Within r²SCAN+U, Fe₂O₉Sr₃Te (space group P-3m1) is found to have a valence-band separation Ev1 − Ev2 within the VBM spin channel of 0.00 eV. BaSe₂Tl₂ (space group R-3m) was studied in r²SCAN+rVV10, where its effective mass of electrons equals 0.47 m_0. Within r²SCAN+rVV10, MnS₂ (space group C2/m) is found to have an electron m* (∥ b) of 0.62 m_0, an electron effective mass m* parallel to the reciprocal axis a* of 0.95 m_0 and a me* along c of 1.6 m_0. Within r²SCAN, In₈IrYb₂ (space group P4/mmm) is found to have a plasma frequency ωp of 4.13 eV, a square root of the mean-square Fermi velocity of 6.31 ×10⁵ m/s, a resistivity–mean free path product (ρλ) of 19.0 ×10⁻¹⁶ Ω m², an ωp,min of 3.20 eV, a maximum plasma frequency of 4.52 eV and a product of resistivity and electron mean free path along the most favourable axis of 16.1 ×10⁻¹⁶ Ω m². AgB₂Cl₈Cs (space group P-3) was studied in HSE06, where its theoretical smallest direct band-gap energy Eg,dir equals 5.81 eV and its bandgap calculated with spin–orbit coupling (SOC) equals 5.67 eV. CsPdP4O12 (space group P21) was studied in r²SCAN, where its 5p orbital population per Cs atom (occupied states) equals 6.0, its DOS-weighted average of E − E_VBM over occupied Cs 5p states equals -6.00 eV, its 4d orbital population per Pd atom (occupied states) equals 8.1, its DOS-weighted average of E − E_VBM over occupied Pd 4d states equals -2.97 eV, its 3p orbital population per P atom (occupied states) equals 1.1 and its DOS-weighted average of E − E_VBM over occupied P 3p states equals -6.39 eV. RhRuS₄ (space group P2₁/c) was studied in r²SCAN, where its DOS(EF) equals 0.32 per eV per atom. Within r²SCAN, Sr2Ni3IrSb4 (space group P-4m2) is found to have an Ir magnetic moment of 0.05 μ_B. Au₄Si (space group I-42m) was studied in r²SCAN, where its C11 equals 133 GPa, its C12 equals 97.4 GPa, its C13 equals 122 GPa, its C33 equals 234 GPa, its C44 equals 45.5 GPa and its C66 equals 11.9 GPa. RhSi₃Tb₂ (space group P6₃/mmc) was studied in r²SCAN, where its cell volume per atom equals 19.1 A^3/atom. Within r²SCAN, CaGa₆Ir (space group P4/mmm) is found to have a wavelength at the reflectance minimum of 480 nm and a reflectance R(λ_dip) of 51 %. Within r²SCAN+U+rVV10, FrVCl3 (space group P63/mmc) is found to have a valence-band separation Ev1 − Ev2 within the VBM spin channel of 0.00 eV.